r²SCAN predicts that Mo2NiRu (#139) has a ρph(300 K) in the ab plane of 8.759 μΩ cm, a phonon-limited resistivity along the c axis at room temperature of 11.45 μΩ cm, an electron-phonon coupling constant λ of 0.425 and a conduction-electron mean free path at room temperature of 9.451 nm.

r²SCAN gives MoSbTi2 (#123) a ρph(300 K) in the ab plane of 39.10 μΩ cm, a phonon-limited resistivity along the c axis at room temperature of 23.27 μΩ cm, an electron-phonon coupling constant λ of 0.445 and a conduction-electron mean free path at room temperature of 4.345 nm.

r²SCAN gives Ba4LiZn (#123) a ρph(300 K) in the ab plane of 82.26 μΩ cm, a phonon-limited resistivity along the c axis at room temperature of 110.2 μΩ cm, an electron-phonon coupling constant λ of 0.506 and a conduction-electron mean free path at room temperature of 3.792 nm.

r²SCAN predicts that C2YZr (#123) has a ρph(300 K) in the ab plane of 19.05 μΩ cm, a phonon-limited resistivity along the c axis at room temperature of 22.55 μΩ cm and a conduction-electron mean free path at room temperature of 5.557 nm.

GGA-PBEsol gives AlAu5 (#123) (lattice parameters set to Pt5Al values) a ρph(300 K) in the ab plane of 4.124 μΩ cm, a phonon-limited resistivity along the c axis at room temperature of 5.212 μΩ cm, an electron-phonon coupling constant λ of 0.209 and a conduction-electron mean free path at room temperature of 24.85 nm.

r²SCAN gives NiSeTe (#156) a ρph(300 K) in the ab plane of 23.00 μΩ cm, a phonon-limited resistivity along the c axis at room temperature of 26.01 μΩ cm, an electron-phonon coupling constant λ of 0.380 and a conduction-electron mean free path at room temperature of 7.616 nm.

r²SCAN gives BaMgIn3 (I4mm) a ρph(300 K) in the ab plane of 27.23 μΩ cm, a phonon-limited resistivity along the c axis at room temperature of 85.23 μΩ cm, an electron-phonon coupling constant λ of 0.485 and a conduction-electron mean free path at room temperature of 7.089 nm.

r²SCAN predicts that CoGa3La (#107) (lattice parameters set to LaCoSi3 values) has a ρph(300 K) in the ab plane of 39.95 μΩ cm, a phonon-limited resistivity along the c axis at room temperature of 71.72 μΩ cm, an electron-phonon coupling constant λ of 0.822 and a conduction-electron mean free path at room temperature of 3.035 nm.

GGA-PBEsol predicts that AuCuGe2Sc2 (#156) (remark: doubtful) has a ρph(300 K) in the ab plane of 34.83 μΩ cm, a phonon-limited resistivity along the c axis at room temperature of 98.92 μΩ cm, an electron-phonon coupling constant λ of 0.097 and a conduction-electron mean free path at room temperature of 25.19 nm.

r²SCAN predicts that Hf2SnN MAX phase (P63/mmc) has a ρph(300 K) in the ab plane of 14.10 μΩ cm, a phonon-limited resistivity along the c axis at room temperature of 41.14 μΩ cm, an electron-phonon coupling constant λ of 0.529 and a conduction-electron mean free path at room temperature of 6.857 nm.

r²SCAN predicts that SrMg2PtZn (I4mm) has a ρph(300 K) in the ab plane of 14.51 μΩ cm, a phonon-limited resistivity along the c axis at room temperature of 13.10 μΩ cm, an electron-phonon coupling constant λ of 0.318 and a conduction-electron mean free path at room temperature of 11.26 nm.

r²SCAN predicts that Ga6MgTi (#123) has a ρph(300 K) in the ab plane of 22.79 μΩ cm, a phonon-limited resistivity along the c axis at room temperature of 18.45 μΩ cm, an electron-phonon coupling constant λ of 0.644 and a conduction-electron mean free path at room temperature of 5.792 nm.